crystal  symmetry  case  theory  remark  result
HF-covered GaAs(110) (6.7 HF/nm², initially bare)  -  reaction HF(g) → HF(surface, split or whole), 1.35 nm² cell  RPA@PBEsol//r2SCAN+rVV10  r2SCAN+rVV10 missed its lab check on metals  mean differential reaction energy over the range from zero to this coverage -0.74 eV
diamond cubic Si  Fd-3m  Ge on Si's site next to interstitial C, charge -1, Cs symmetry  PBEsol at r2SCAN's lattice  -  ⟨d(C–Si)⟩ (defect C, 3 neighbors, 64-site cell, 1 k-point) 1.791 Å
reaction Co(tmeda)* → Co(CH3N(CH3)CH2CHN(CH3)CH3)* + H* on Si-terminated CoSi2(111)  -  tmeda: tetramethylethylenediamine  RPBE//rev-vdW-DF2  the barrier may be too low, as DFT didn't follow the whole path  activation energy from the adsorbed reactant 0.95 eV
the coincidence interface of Ir(111) with Ta-terminated WC-type TaN(0001)  -  matched at 16:13 surface cells, rotated by 13.9°, TaN strained by 2.7% and 2.7%  r2SCAN  not checked against measurements; an idealized interface; its electronic or magnetic state is unsure  W_sep for cleavage within the Ir, interfacial Ir layer left on the interface 3.76 J/m²
a free-standing (001) film of 2 cation layers cut from monoclinic (P21/c) HfO2  -  bare  r2SCAN+rVV10  not checked against measurements; it may have no barrier to the lower form; only metastable; the k-mesh can miss a band edge  surface ionization potential on the side where the vacuum level lies higher 7.23 eV; ionisation energy on the lower-vacuum-level side 7.21 eV; EA (higher-vacuum-level surface) 3.34 eV; χ (surface with lower E_vac) 3.32 eV; calculated bandgap energy (counting any surface states) 3.89 eV
[SiO2(OH)2]2- + C4H6O6 = [Si(C4H3O6)(OH)3]2- + H2O (aqueous)  -  ligand, in any protonation state: L-tartrate  ωB97M-V/C-PCM//B3LYP-D4 with no outer waters  not checked against measurements, and ωB97M-V/SMD's mean absolute error on binding constants is 8.1 log units  log K value for the reaction at 25 °C 36.6
polar orthorhombic (Pca21) ZrO2 with Gd on 12.5% of the cation sites and Nb on 12.5% of the cation sites  -  stress-free, one quasi-random Zr24Gd4Nb4O64 cell  r2SCAN+rVV10  -  mean atomic charge of Gd from Bader analysis 2.21 e; mean atomic charge of Zr from Bader analysis 2.69 e; mean atomic charge of Nb from Bader analysis 2.87 e; mean atomic charge of O from Bader analysis -1.32 e
PbNbS2  P63/mmc  r2SCAN structure  r2SCAN + spin-orbit coupling  -  resistivity–mean free path product for transport along a, constant-λ approximation 17.0 ×10⁻¹⁶ Ω m²; resistivity–mean free path product for transport along c, constant-λ approximation 52.7 ×10⁻¹⁶ Ω m²; ρ×λ figure of merit (constant mean free path, from the isotropic average of the conductivity tensor) 22.0 ×10⁻¹⁶ Ω m²
B2 TiOs  -  r2SCAN structure  r2SCAN + Boltzmann transport with a constant mean free path  this method missed its lab check  Hall carrier density at 295 K from the absolute value of the average Hall coefficient 1.78 ×10²² cm⁻³; μ_H/λ at 295 K (mean free path λ in nm) 1.60 cm² V⁻¹ s⁻¹
wurtzite ZnO with 33.3% Be on the cation sublattice  -  stress-free, one quasi-random Zn32Be16O48 cell, single domain  LDA  the same calculation in r2SCAN+rVV10 missed its lab check  piezoelectric modulus d33 6.8 pm/V; piezoelectric modulus d31 -3.6 pm/V; piezoelectric modulus d15 -7.2 pm/V; effective d33,f of a film clamped by its substrate, along c 3.71 pm/V
elementary step CH3C(CH2)N* + O* → CH3C(CH)N* + OH* on Mo(111)  -  -  RPBE//rev-vdW-DF2  -  activation barrier from reactants adsorbed at infinite separation 0.80 eV
(111) surface of iridium carrying 3.9 F per nm² on the terrace  -  etch step *IrF3 + *F → IrF4(g) (the Ir is an adatom, and takes F from the terrace), 1.02 nm² cell  r2SCAN+rVV10  not checked against measurements  energy of reaction to the adsorbed products, desorption energy not included 0.50 eV; reaction energy to the most stable adsorbed product state found 0.41 eV